Simulation summary

Si(100)-(2×1), with one H on each dimer atom, C atom (in C7H10Ru; bonded to H, 2 C and Ru; one of 4 alike) of the adsorbed product of the step Si-H* + Ru(EtCp)(dmpd) → Si-Ru(EtCp)* + Hdmpd (dmpd = 2,4-dimethylpentadienyl), coverage 0.85 per nm²; r2SCAN+rVV10 (remark: the product may have lower forms); r(C-H): 1.08 Å; smallest bond length d(C–C): 1.42 Å; max. C-C bond distance: 1.44 Å; r(C-Ru): 2.14 Å; perpendicular height above the outermost heavy atom of the adsorbate-free substrate: 3.2 Å
gaseous ZnCpEt, name: (cyclopentadienyl)(ethyl)zinc; ωB97X-D3(BJ); Hirshfeld charge of the zinc atom: 0.44 e; cyclopentadienyl Hirshfeld charge q(Cp): -0.22 e; Hirshfeld (stockholder) charge of the coordinated ethyl group: -0.22 e
dissociative attachment process e + ZrCl<sub>3</sub>(NCO) → Cl⁻ + ZrCl<sub>2</sub>(NCO) in the gas phase; r2SCAN-D4//ωB97X-D3(BJ) (remark: not checked against measurements); 0 K thermochemical threshold energy: 1.42 eV
second transition state in the aqueous cleavage of the Sb-O bond of Sb(OH)2-OSb(OH)2 (a cluster model of the native oxide of a III-V compound of Sb) by acid hydrolysis with H3O⁺, 3 further explicit waters, etchant at 1 mol/L, associative path; at this point: H transfer; ωB97M-V/SMD//B3LYP-D4; Wiberg index of the scissile Sb–O bond to the leaving group: 0.61; net atomic charge of the antimony centre from intrinsic atomic orbitals: 1.63 e; IAO partial charge of the leaving oxygen atom: -0.91 e
W<sub>5</sub>Si<sub>3</sub> in No. 140, antisite mixing between the sublattices, long-range order parameter 0.76, where 1 is ordered and 0 random, atoms at rest, averaged over directions; PBEsol + Kubo-Greenwood (remark: not checked against measurements; spin-orbit coupling, which is left out, would probably raise it); residual resistivity ρ<sub>0</sub>: 147 μΩ·cm
F-doped stepped Ru(10-15) (one dopant atom on the Ru site 2.3 Å below the surface); rev-vdW-DF2 (remark: metastable, as the impurity lies over 1 eV lower away from the site); F height above the topmost atoms of the clean surface: -2.98 Å; off-centre displacement of the fluorine atom: 0.74 Å; shortest F–Ru distance: 2.14 Å; QTAIM charge of F: -0.66 e; greatest distance moved by a host atom: 0.16 Å
perovskite SrTiO<sub>3</sub> with 1 Ti replaced by Zr in a supercell of 4 formula units, (111) film clamped to the lattice of SrRuO3, space group P1, pseudocubic axes a ≤ b ≤ c; LDA (remark: not checked against measurements; for one orientation of the dopants; the cell is polar, so this may be a frozen ferroelectric's response; omits the quantum motion that keeps real SrTiO3 non-polar; includes local shifts around the defects); ionic contribution to the polarization based on formal charges: 7.6 μC/cm²
covellite CuS, r2SCAN structure; PBEsol; ρ₀λ product along a (constant mean free path approximation): 15.6 ×10⁻¹⁶ Ω m²; ρ₀λ product along c (constant mean free path approximation): 119 ×10⁻¹⁶ Ω m²; constant-mean-free-path ρλ (harmonic mean over the three principal axes): 22.0 ×10⁻¹⁶ Ω m²